Computed values

crystal & symmetry & case & observed & method & result \\
\hline
2H-CuAlO2 & P63/mmc & - & CuAlO2 (delafossite, R-3m): density = 5.06 g/cm³ & r2SCAN & mass density 5.14 g/cm³; decomposition energy (negative if stable) -27 meV/atom; atomization energy per atom 5.58 eV per atom \\
Cu2ZnSnSe2S2 & Fmm2 & - & - & HSE06 with spin-orbit coupling where it matters, at 300 K & HSE06 hole DOS mass 0.72 m₀ \\
rhombohedral Mg$_{4}$ZnSe$_{5}$ & R3m & - & - & r2SCAN & mass density 3.62 g/cm³; decomposition energy (negative if stable) 14 meV/atom; atomization energy per atom 3.43 eV per atom \\
orthorhombic Ba$_{2}$WO$_{5}$ & Pnma & (001) surface, atoms: as cut & - & band alignment in G0W0 (on r2SCAN's bands) & IP (G0W0) 4.38 eV; electron affinity from one-shot GW -0.32 eV \\
rhombohedral BiSbTe$_{3}$ & R3m & - & - & vdW-DF-cx & mass density 7.21 g/cm³; decomposition energy (negative if stable) -1 meV/atom \\
tetragonal FeCoPt$_{2}$ & P4/mmm & - & - & r2SCAN & magnetic moment 1.5 μ_B/atom \\
orthorhombic GaAlAsP & I2$_{1}$2$_{1}$2$_{1}$ & - & - & r2SCAN & formation enthalpy -0.6 eV per atom \\
cubic Ti$_{2}$ReRu & Fm$\bar{3}$m & - & - & r2SCAN & average vacancy-set energy 2.13 eV \\
Mo6Co7 & R-3m & - & - & PBEsol & mass density 10.28 g/cm³; decomposition energy (negative if stable) 8 meV/atom; electronic density of states at the Fermi level N(E$_{F}$) 0.95 per eV per atom \\
moganite-type aluminium phosphate & P2/c & H$_{\mathrm{i}}$ & - & the study of a defect (r2SCAN, against HSE06's band edges) & defect formation energy E$_{f}$ (E$_{F}$ at midgap, most favorable chemical potentials) 1.82 eV \\
monoclinic Ca$_{3}$MgSn$_{2}$O$_{8}$ & C2/c & - & - & HSE06 & calculated smallest direct gap 3.57 eV \\
ZnAl2Te4 & I-4 & - & - & r2SCAN & formation enthalpy -0.6 eV per atom \\
rhombohedral LaMg$_{2}$Ni$_{9}$ & R$\bar{3}$m & (02$\bar{2}$1) surface & - & RPBE & DFT (RPBE) adsorption energy for H* -0.64 eV; DFT (RPBE) adsorption energy for O* -1.30 eV; ΔE_H* − ΔE_O* (RPBE) 0.66 eV \\
B2 LaMg & - & - & formation enthalpy = -17.991 kJ/mol (298 K) & r2SCAN+rVV10 & formation enthalpy -0.1 eV per atom \\
B2 FeCo & - & (110) surface, slab: large & - & RPBE & E$_{ads}$ of CH$_{3}$ (RPBE) 0.66 eV \\
tetragonal Ga$_{2}$SbP & P$\bar{4}$m2 & - & - & r2SCAN+rVV10 & {001} Wulff area fraction 0.0 % \\